First-principles data

| crystal | symmetry | system | theory | remark | result |
|---|---|---|---|---|---|
| hafnium zirconate (HfZrO4) | P-3m1 | sheared by +4.5% between the [1-100] and [11-20] axes | PBE+D3(BJ) | - | avg. NN distance rNN 2.086 angstrom; d_min(Zr–first shell) 2.090 angstrom; longest Zr bond length in the first coordination shell 2.137 angstrom |
| hafnium(IV) silicate (HfSiO4) | P-4m2 | keeping the HfTiO4 lattice | PBE | - | avg. NN distance rNN 1.948 angstrom; average nearest-neighbor distance at the 4-coordinate Si site 1.911 angstrom |
| Au3PTe4 | I-42m | keeping the Cu3PTe4 lattice | r2SCAN | - | avg. NN distance rNN 2.501 angstrom; average nearest-neighbor distance at the 4-coordinate Au site 2.589 angstrom |
| GaB2N2As | Cm | biaxially strained by +2.4% in the (001) plane, cell otherwise fixed | LDA | - | avg. NN distance rNN 1.732 angstrom; d_min(N–first shell) 1.570 angstrom; longest N bond length in the first coordination shell 1.813 angstrom |
| Hf2Zr5CN6 | Cm | +2.4% biaxial strain in the (001) plane, other dimensions held | PBEsol | - | avg. NN distance rNN 2.281 angstrom; d_min(Zr–first shell) 2.289 angstrom; longest Zr bond length in the first coordination shell 2.382 angstrom |
| RuFe2Pd | P4/mmm | biaxially strained by -2.4% in the (001) plane, cell otherwise fixed | PBE | doubtful | avg. NN distance rNN 2.550 angstrom; d_min(Fe–first shell) 2.535 angstrom; longest Fe bond length in the first coordination shell 3.028 angstrom |
| demicheleite-(Cl) (BiSCl) | Pnma | +3% biaxial strain in the (001) plane, other dimensions held | PBE+D3(BJ) | - | avg. NN distance rNN 2.714 angstrom; d_min(S–first shell) 2.618 angstrom; longest S bond length in the first coordination shell 2.752 angstrom |
| Bi2AsSe3 | P3m1 | keeping the Bi2SbSe3 lattice | PBE+D3(BJ) | - | avg. NN distance rNN 2.871 angstrom; average distance from the As site to its first coordination shell 2.825 angstrom |
| BaSrHf2O6 | P4/mmm | - | PBEsol | doubtful | avg. NN distance rNN 2.234 angstrom; average nearest-neighbor distance at the 6-coordinate Hf site 2.071 angstrom |
| PbSiC2 | R3m | keeping the SnSiC2 lattice | PBE | - | avg. NN distance rNN 1.940 angstrom; average nearest-neighbor distance at the 4-coordinate Pb site 2.174 angstrom |
| WMoN2 | Pmc21 | +3% biaxial strain in the (100) plane, other dimensions held | r2SCAN | - | avg. NN distance rNN 2.194 angstrom; d_min(Mo–first shell) 2.226 angstrom; longest Mo bond length in the first coordination shell 2.328 angstrom |
| Ti2Hf3Nb2C7 | Imm2 | +1.5% biaxial strain in the (001) plane, other dimensions held | PBEsol | - | avg. NN distance rNN 2.236 angstrom; d_min(C–first shell) 2.184 angstrom; longest C bond length in the first coordination shell 2.310 angstrom |
| PtNi3Al4 | Cmmm | sheared by +4.5% between the [001] and [010] axes | PBEsol | - | avg. NN distance rNN 2.467 angstrom; d_min(Al–first shell) 2.448 angstrom; longest Al bond length in the first coordination shell 3.104 angstrom |
| PbSnNF | - | sheet, +1.2% biaxial strain in its plane | PBEsol | - | avg. NN distance rNN 2.294 angstrom; thickness between the outermost atoms 2.479 angstrom; d_min(Pb–first shell) 2.402 angstrom; longest Pb bond length in the first coordination shell 2.402 angstrom |
| FeB-type hafnium monosilicide | - | sheared by +1.5% between the [001] and [010] axes | PBEsol | - | avg. NN distance rNN 2.561 angstrom; d_min(Si–first shell) 2.437 angstrom; longest Si bond length in the first coordination shell 2.872 angstrom |
| AlSnTe2 | P4/mmm | keeping the InSnTe2 lattice | r2SCAN | - | avg. NN distance rNN 3.141 angstrom; average nearest-neighbor distance at the 6-coordinate Al site 3.152 angstrom |
| In2Ga3Al3N8 | Pm | sheared by +2.25% between the [001] and [010] axes | PBE | - | avg. NN distance rNN 1.947 angstrom; d_min(In–first shell) 2.085 angstrom; longest In bond length in the first coordination shell 2.208 angstrom |
| WS2 | - | sheet | PBEsol | - | avg. NN distance rNN 2.400 angstrom; thickness between the outermost atoms 3.137 angstrom; cell length a 3.146 angstrom; average nearest-neighbor distance at the 6-coordinate W site 2.400 angstrom |
| beta-tungsten diphosphide | - | sheared by +2.4% between the [010] and [001] axes | PBEsol | - | avg. NN distance rNN 2.265 angstrom; d_min(W–first shell) 2.460 angstrom; longest W bond length in the first coordination shell 2.503 angstrom |
| ThCoSn4 | Cmcm | keeping the ThCoGa4 lattice | r2SCAN | - | avg. NN distance rNN 2.531 angstrom; average distance from the Sn site to its first coordination shell 2.825 angstrom |
| In2GaAlAs4 | Cm | sheared by +3% between the [100] and [010] axes | PBE | - | avg. NN distance rNN 2.531 angstrom; d_min(In–first shell) 2.645 angstrom; longest In bond length in the first coordination shell 2.679 angstrom |
| TaMoS4 | - | free-standing 2D crystal | PBEsol | - | avg. NN distance rNN 2.413 angstrom; thickness between the outermost atoms 3.110 angstrom; cell length a 3.232 angstrom; b-axis length 5.604 angstrom; average nearest-neighbor distance at the 3-coordinate S site 2.423 angstrom |
| niobium(IV) telluride (NbTe2) | - | free-standing 2D crystal | PBEsol | - | avg. NN distance rNN 2.784 angstrom; thickness between the outermost atoms 3.731 angstrom; cell length a 3.579 angstrom; average nearest-neighbor distance at the 6-coordinate Nb site 2.784 angstrom |
| In4AlP3As2 | R3m | biaxially strained by -2.4% in the (0001) plane, cell otherwise fixed | PBE | - | avg. NN distance rNN 2.502 angstrom; d_min(P–first shell) 2.357 angstrom; longest P bond length in the first coordination shell 2.549 angstrom |